First-principles data

YAG (Y3Al5O12) (No. 230); revPBE (remark: the highest of several); LO phonon at Γ 806 cm⁻¹
ferroelectric NaNO2; B3LYP (remark: the highest of several in any direction); LO phonon at Γ 1414 cm⁻¹
zircon-type LuVO4; revPBE+D3 (remark: the highest of several in any direction); LO phonon at Γ 943 cm⁻¹
La2Hf2O7 pyrochlore; PBE0 (remark: the highest of several); LO phonon at Γ 655 cm⁻¹
Li2GeO3 (No. 36); PBE0 (remark: the highest of several in any direction); LO phonon at Γ 913 cm⁻¹
cubic EuF2; optB86b-vdW (remark: the same as its TO mode, since it is a metal in this method); LO phonon at Γ 175 cm⁻¹; vs experiment: zone-centre LO phonon 347 cm⁻¹ (fluorite, 298 K)
ZnWO4 (P2/c); HSE06 (remark: the highest of several in any direction); LO phonon at Γ 926 cm⁻¹
sodium titanium oxide Na2Ti3O7 (No. 11); r²SCAN+D3 (remark: the highest of several in any direction); LO phonon at Γ 966 cm⁻¹
TmPO4 (I41/amd); RPBE (remark: the highest of several in any direction); LO phonon at Γ 1124 cm⁻¹
portlandite (Ca(OH)2); r²SCAN+rVV10 (remark: the highest of several in any direction); LO phonon at Γ 3803 cm⁻¹
chalcostibite CuSbS2 (No. 62); PBEsol (remark: the highest of several in any direction); LO phonon at Γ 343 cm⁻¹
nickel tungsten oxide NiWO4 (No. 13); revPBE (remark: the highest of several in any direction); LO phonon at Γ 813 cm⁻¹
1T-ZrS2 (P-3m1); r²SCAN0 (remark: the highest of several in any direction); LO phonon at Γ 366 cm⁻¹
zircon-type ScPO4 (I41/amd); r²SCAN+D3 (remark: the highest of several in any direction); LO phonon at Γ 1210 cm⁻¹
monoclinic perovskite BiMnO3 (No. 15); r²SCAN+U (remark: the highest of several in any direction; with PBEsol+U's ε∞); LO phonon at Γ 607 cm⁻¹
orthorhombic Sb2Se3 (No. 62); r2SCAN (remark: the highest of several in any direction); LO phonon at Γ 234 cm⁻¹